Calculated properties

Q: What does LC-ωPBE-D3(BJ)/SMD//B3LYP-D4 with no outer waters give for the aqueous conversion of [Zr(O2)2(H2O)4] (distorted dodecahedral, singlet, ligand bound by 4 O) to [Zr(HO2)(O2)(OH)(H2O)2] (pentagonal bipyramidal, singlet, ligand bound by 3 O and 1 OH, protonated at coordinated O) (balanced by liquid water; ligand, in any protonation state: peroxide) (remark: not checked against measurements)?
A: The standard Gibbs energy change at 25 °C is 0.5 kJ/mol.

Q: What does ωB97M-V//ωB97X-D3(BJ) give for gaseous CClBrI2 (name: bromochlorodiiodomethane)?
A: The vertical ionization energy is 9.35 eV.

Q: What does DFT-HSE06 give for near-interface V_O in a Hf0.5Zr0.5O2/SiO2/Si(001) heterostructure (4.7 Å into the amorphous Hf0.5Zr0.5O2 from interface 3, the second interface of SiO2 with Hf0.5Zr0.5O2, at a site bonded to 2 Hf + 1 Zr, Fermi level at the VBM of Si, against O2 molecules) (remark: one site in one model; not checked against measurements)?
A: The formation energy (charge 0) is 6.39 eV.

Q: What does LAK on r²SCAN geometries give for an In atom (bonded to 5 O; 3.99 Å from the defect) at an O vacancy (charge +2; the missing O was bonded to 2 In, 1 Ga and 1 Zn; nearest metals In at 2.3 Å, Zn at 2.4 Å, In at 2.5 Å, Ga at 2.8 Å and Zn at 3.3 Å) in InGaZnO4 (amorphous) (remark: such values missed their lab check, which had only other elements; a learned potential made the glass)?
A: The quadrupole coupling C_Q of ¹¹⁵In is -162 MHz.

Task: estimate the rev-vdW-DF2 result for CH3F_ads on molybdenum (111).
Answer: shortest bond from adsorbate F to surface Mo 2.38 Å, longest C-H bond length within the adsorbate 1.10 Å and C-F bond length within the adsorbate 1.43 Å

Q: What does LAK on r²SCAN geometries give for an O vacancy (charge +1; the missing O was bonded to 3 In; nearest metals In at 2.0 Å, In at 2.0 Å, In at 2.2 Å, Ga at 3.5 Å and Zn at 3.7 Å) in amorphous In-Ga-Zn oxide (In:Ga:Zn = 3:1:2) (remark: not checked against measurements; a learned potential made the glass; this form is never the stable one in HSE06)?
A: The standard deviation of the whole ESR pattern from In, Ga and H hyperfine splittings is 194.4 mT, the standard deviation of the whole ESR pattern from In, Ga and H hyperfine splittings (without the nucleus that adds most) is 82.0 mT and the participation ratio of the spin (as a share of a cell of about 170 atoms) is 0.077.

Task: estimate the r²SCAN-D4//ωB97X-D3(BJ) result for gaseous TeH(SiH3) (name: hydrido(silyl)tellurium) (remark: not checked against measurements).
Answer: vertical ionization energy 8.65 eV, adiabatic ionization energy 8.47 eV, adiabatic electron affinity 0.26 eV and anion vertical detachment energy 1.44 eV

Q: What does rev-vdW-DF2//r²SCAN+rVV10 give for GaCl3 adsorbed on the fluorinated α-Al2O3(0001) surface with a bridging F density of 15.3 nm⁻² (non-dissociative adsorption, θ = 0.73 nm⁻²) (remark: not checked against measurements; counts from the monomer, though the vapour can be largely dimers)?
A: The adsorption energy (negative if bound) is -0.31 eV.

Task: estimate the r²SCAN+rVV10 result for a Pca2_1 ZrO2 (111) slab in vacuum (4 cation layers) (P along c, 1 F⁻ adsorbed on the P+ surface and 1 F substituting for O on the P− surface per 46 Å²) (remark: not checked against measurements).
Answer: mean bond length in cation layer 1 (counted from the polarization's positive face) 2.130 Å, mean bond length in cation layer 2 (counted from the polarization's positive face) 2.147 Å, mean bond length in cation layer 3 (counted from the polarization's positive face) 2.147 Å and mean bond length in cation layer 4 (counted from the polarization's positive face) 2.120 Å

Q: What does r²SCAN+rVV10//rev-vdW-DF2 give for cyclo[CH2CH2CH2CH2CH2] adsorbed on Al-terminated γ-TiAl(110) (remark: the same calculation in rev-vdW-DF2 missed its lab check on binding energies; the slab's lower magnetic state isn't used)?
A: The harmonic free energy of adsorption at 10 Pa (200 °C) is 0.78 eV, the harmonic free energy of adsorption at 10 Pa (300 °C) is 1.00 eV and the harmonic free energy of adsorption at 10 Pa (400 °C) is 1.22 eV.

Q: What does r²SCAN ΔSCF on r²SCAN+rVV10 geometries give for an O atom (in HMoO3; bonded to Mo, and to Hf of the surface; one of 2 alike) of the adsorbed product of the step O-MoO2Cl* + H2O → O-MoO2(OH)* + HCl (earlier: MoO2Cl2 binds at O-H and loses Cl as HCl) on hydroxyl-covered monoclinic HfO2(-111) with OH densities of 2.3 nm⁻² (terminal) and 2.3 nm⁻² (bridging) (0.76 nm⁻² coverage) (remark: not checked against measurements; the product may have lower forms)?
A: The core-level O 1s binding-energy shift (relative to O bonded to Mo in gaseous MoO2Cl2) is -2.51 eV, the initial-state part of the O 1s shift (relative to O bonded to Mo in gaseous MoO2Cl2) is -1.16 eV and the final-state (screening) part of the O 1s shift (relative to O bonded to Mo in gaseous MoO2Cl2) is -1.35 eV.

Q: What does transition-state theory on rev-vdW-DF2//r²SCAN+rVV10 give for bis(ethylbenzene)molybdenum adsorbed on a full inhibitor layer of acetylacetone (enol) (bound by Hacac → C5H7O2* + ½ H2; 3.4 per nm²), less one molecule per cell, on bare TiN(100) (1.78 nm² cell, gas at 10 Pa) (remark: not checked against measurements; its electronic state is in doubt; with estimated vibrations)?
A: The log10 of the equilibrium fractional coverage by the intact molecule, ignoring reactions (250 °C) is -9.4.

Q: What does detailed balance with unit sticking on RPBE//rev-vdW-DF2 give for surface-bound CH3CHCH2 on PtSi (011) in the b < a < c axis setting, Si-terminated (remark: the same calculation in rev-vdW-DF2 missed its lab check on binding energies)?
A: The log10 of the desorption rate constant in s⁻¹ (200 °C) is 7.0, the log10 of the desorption rate constant in s⁻¹ (300 °C) is 8.9 and the log10 of the desorption rate constant in s⁻¹ (400 °C) is 10.1.

Task: estimate the DFT-r2SCAN result for an O atom (bonded to 3 In; 2.52 Å from the defect) at an O vacancy holding one H (charge +1; as H on metal; the missing O was bonded to 4 In; nearest metals In at 1.8 Å, In at 2.6 Å, In at 2.6 Å, In at 3.6 Å and In at 3.6 Å) in In2O3 (amorphous) (remark: not checked against measurements; a learned potential made the glass; includes a lasting rearrangement of the glass; without the cell's charged background, about 0.2 eV higher per unit of positive charge; with the core hole its sign may differ).
Answer: initial-state O 1s binding-energy shift (relative to its element's mean in the defect-free film) -0.15 eV and initial-state O 1s binding-energy shift (relative to the same atom without the defect) 0.16 eV

Q: What does HSE06 on r²SCAN+rVV10 geometries give for tetragonal (P42/nmc) HfO2 with Ta on 6.25% of the cation sites and N on 3.12% of the anion sites (stress-free, one quasi-random Hf30Ta2O62N2 cell) (remark: the same calculation in r2SCAN+rVV10 missed its lab check; the tetragonal cell is distorted, and is tetragonal only on average)?
A: The energy relative to the polar Pca21 phase is 59.7 meV per formula unit.

Task: estimate the DFT-r2SCAN result for the Si self-interstitial (Si(i)) in quartz (silica) (space group P3221, #154) (total magnetic moment 0 μB for q = +4 and 1 μB for q = +3, metastable configuration at q = +4) (remark: a lower electronic state was found; one charge is never the lowest (negative U); an unsure charge correction; other motions may carry the capture; the carrier moves to other atoms on the way, and a lower barrier may exist; one vibration describes it poorly; such barriers missed their lab check, and real ones can be far lower).
Answer: Marcus capture barrier (electron capture at charge +4) 1.14 eV